Calculated properties

Within DFT (r2SCAN), AuGaS2 (space group R-3m) (at 300 K) is found to have a lattice thermal conductivity within one 100 nm grain (a) of 3.3 W/(m K), a lattice thermal conductivity within one 100 nm grain (b) of 3.3 W/(m K) and a lattice thermal conductivity within one 100 nm grain (c) of 6.3 W/(m K). Within DFT (r2SCAN), orthorhombic GaCr₂V (space group Ama2, No. 40) (T/K = 600) (remark: metallic, and in good metals electrons carry most of the heat; the lattice part leaves out scattering by electrons, so may be too high) is found to have a lattice thermal conductivity within one 100 nm grain (a) of 7.8 W/(m K), a lattice thermal conductivity within one 100 nm grain (b) of 6.5 W/(m K) and a lattice thermal conductivity within one 100 nm grain (c) of 6.5 W/(m K). Within DFT (r2SCAN), ZnV2O6 (space group P-1) (at 300 K) is found to have a lattice thermal conductivity within one 100 nm grain (a) of 2.6 W/(m K), a lattice thermal conductivity within one 100 nm grain (b) of 2.5 W/(m K) and a lattice thermal conductivity within one 100 nm grain (c) of 2.9 W/(m K). Within r²SCAN+U, triclinic BaFeSe₂O₈ (space group P1̄, No. 2) (T/K = 600) is found to have a lattice thermal conductivity within one 100 nm grain (a) of 1.3 W/(m K), a lattice thermal conductivity within one 100 nm grain (b) of 1.3 W/(m K) and a lattice thermal conductivity within one 100 nm grain (c) of 0.93 W/(m K). double perovskite strontium magnesium molybdate (space group I4/m, No. 87) (T/K = 300) was studied in DFT (r2SCAN), where its lattice thermal conductivity within one 100 nm grain (a) equals 2.2 W/(m K), its lattice thermal conductivity within one 100 nm grain (b) equals 2.2 W/(m K) and its lattice thermal conductivity within one 100 nm grain (c) equals 2.5 W/(m K). triclinic BaSi₇P₁₀ (space group P1, No. 1) (T/K = 300) was studied in DFT (r2SCAN), where its lattice thermal conductivity within one 100 nm grain (a) equals 3.2 W/(m K), its lattice thermal conductivity within one 100 nm grain (b) equals 2.4 W/(m K) and its lattice thermal conductivity within one 100 nm grain (c) equals 2.2 W/(m K). Within DFT (r2SCAN), tetragonal BeMgSi₂P₄ (space group I4̄, No. 82) (T/K = 300) is found to have a lattice thermal conductivity within one 100 nm grain (a) of 15 W/(m K), a lattice thermal conductivity within one 100 nm grain (b) of 15 W/(m K) and a lattice thermal conductivity within one 100 nm grain (c) of 13 W/(m K). Within r²SCAN+rVV10, NaCdSb (space group Pnma) (at 300 K) is found to have a lattice thermal conductivity within one 100 nm grain (a) of 0.56 W/(m K), a lattice thermal conductivity within one 100 nm grain (b) of 0.88 W/(m K) and a lattice thermal conductivity within one 100 nm grain (c) of 0.99 W/(m K). Within r²SCAN+rVV10, hexagonal SrAs (space group P6̄2m, No. 189) (T/K = 600) is found to have a lattice thermal conductivity within one 100 nm grain (a) of 1.8 W/(m K), a lattice thermal conductivity within one 100 nm grain (b) of 1.8 W/(m K) and a lattice thermal conductivity within one 100 nm grain (c) of 1.8 W/(m K). Within r²SCAN+U, triclinic V₂LuO₆ (space group P1̄, No. 2) (T/K = 300) is found to have a lattice thermal conductivity within one 100 nm grain (a) of 2.8 W/(m K), a lattice thermal conductivity within one 100 nm grain (b) of 2.8 W/(m K) and a lattice thermal conductivity within one 100 nm grain (c) of 3.9 W/(m K). rhombohedral CaVC₂O₆ (space group R3̄, No. 148) (T/K = 600) was studied in r²SCAN+U, where its lattice thermal conductivity within one 100 nm grain (a) equals 3.3 W/(m K), its lattice thermal conductivity within one 100 nm grain (b) equals 3.3 W/(m K) and its lattice thermal conductivity within one 100 nm grain (c) equals 2.6 W/(m K). Within DFT (r2SCAN), tetragonal Ga₂SiSe (space group I4̄2d, No. 122) (T/K = 300) is found to have a lattice thermal conductivity within one 100 nm grain (a) of 5.9 W/(m K), a lattice thermal conductivity within one 100 nm grain (b) of 5.9 W/(m K) and a lattice thermal conductivity within one 100 nm grain (c) of 5.0 W/(m K). monoclinic WSrN₃ (space group C2/m, No. 12) (T/K = 600) was studied in DFT (r2SCAN), where its lattice thermal conductivity within one 100 nm grain (a) equals 2.1 W/(m K), its lattice thermal conductivity within one 100 nm grain (b) equals 4.3 W/(m K) and its lattice thermal conductivity within one 100 nm grain (c) equals 2.9 W/(m K). CdSnAsP (space group R3m) (at 600 K) was studied in r²SCAN+rVV10 (remark: metallic, and in good metals electrons carry most of the heat; the lattice part leaves out scattering by electrons, so may be too high), where its lattice thermal conductivity within one 100 nm grain (a) equals 2.8 W/(m K), its lattice thermal conductivity within one 100 nm grain (b) equals 2.8 W/(m K) and its lattice thermal conductivity within one 100 nm grain (c) equals 1.6 W/(m K). Within DFT (r2SCAN), orthorhombic In₅S₅Br (space group Pmn2₁, No. 31) (T/K = 300) is found to have a lattice thermal conductivity within one 100 nm grain (a) of 0.94 W/(m K), a lattice thermal conductivity within one 100 nm grain (b) of 0.38 W/(m K) and a lattice thermal conductivity within one 100 nm grain (c) of 0.32 W/(m K). BaFe2Se3 (space group Pmc21) (at 300 K) was studied in r²SCAN+rVV10, where its lattice thermal conductivity within one 100 nm grain (a) equals 0.91 W/(m K), its lattice thermal conductivity within one 100 nm grain (b) equals 0.37 W/(m K) and its lattice thermal conductivity within one 100 nm grain (c) equals 0.30 W/(m K). Ca6TeSe5 (space group C2/m) (at 300 K) was studied in r²SCAN+rVV10, where its lattice thermal conductivity within one 100 nm grain (a) equals 4.6 W/(m K), its lattice thermal conductivity within one 100 nm grain (b) equals 4.2 W/(m K) and its lattice thermal conductivity within one 100 nm grain (c) equals 4.8 W/(m K). monoclinic MnTiP₂O₈ (space group P2₁/m, No. 11) (T/K = 300) was studied in r²SCAN+U, where its lattice thermal conductivity within one 100 nm grain (a) equals 3.9 W/(m K), its lattice thermal conductivity within one 100 nm grain (b) equals 4.1 W/(m K) and its lattice thermal conductivity within one 100 nm grain (c) equals 3.5 W/(m K). Within r²SCAN+rVV10, tetragonal Hg₂GeSe₄ (space group I4̄, No. 82) (T/K = 300) is found to have a lattice thermal conductivity within one 100 nm grain (a) of 0.77 W/(m K), a lattice thermal conductivity within one 100 nm grain (b) of 0.77 W/(m K) and a lattice thermal conductivity within one 100 nm grain (c) of 0.46 W/(m K). orthorhombic SiNF (space group Pmn2₁, No. 31) (T/K = 300) was studied in r²SCAN+rVV10, where its lattice thermal conductivity within one 100 nm grain (a) equals 36 W/(m K), its lattice thermal conductivity within one 100 nm grain (b) equals 2.9 W/(m K) and its lattice thermal conductivity within one 100 nm grain (c) equals 26 W/(m K). monoclinic Sn₄RbS₈ (space group C2/m, No. 12) (T/K = 300) was studied in r²SCAN+rVV10 (remark: metallic, and in good metals electrons carry most of the heat; the lattice part leaves out scattering by electrons, so may be too high), where its lattice thermal conductivity within one 100 nm grain (a) equals 2.6 W/(m K), its lattice thermal conductivity within one 100 nm grain (b) equals 2.6 W/(m K) and its lattice thermal conductivity within one 100 nm grain (c) equals 1.1 W/(m K). Within r²SCAN+rVV10, tetragonal Al₂TeSe₄ (space group I4/m, No. 87) (T/K = 600) is found to have a lattice thermal conductivity within one 100 nm grain (a) of 1.5 W/(m K), a lattice thermal conductivity within one 100 nm grain (b) of 1.5 W/(m K) and a lattice thermal conductivity within one 100 nm grain (c) of 2.2 W/(m K). Within DFT (r2SCAN), La3BiO3 (space group C2/m) (at 600 K) is found to have a lattice thermal conductivity within one 100 nm grain (a) of 0.87 W/(m K), a lattice thermal conductivity within one 100 nm grain (b) of 1.4 W/(m K) and a lattice thermal conductivity within one 100 nm grain (c) of 0.80 W/(m K). Within DFT (r2SCAN), orthorhombic CaLuO₄B (space group Pnma, No. 62) (T/K = 300) is found to have a lattice thermal conductivity within one 100 nm grain (a) of 1.4 W/(m K), a lattice thermal conductivity within one 100 nm grain (b) of 3.4 W/(m K) and a lattice thermal conductivity within one 100 nm grain (c) of 1.7 W/(m K).